TiGe₃As₄O₂ in P1 by PBE (remark: doubtful: the cell and its end members may not have kept one structure) => energy of mixing from Ge2As2O and Ti2As2O in the Cmc21 structure 78.09 meV/atom